Simulation summary

With LC-ωPBE, we obtain for ordered Mg0.25Zn0.75S in C2/m a lowest zone-center optical phonon frequency (negative if imaginary) of -50.96 1/cm.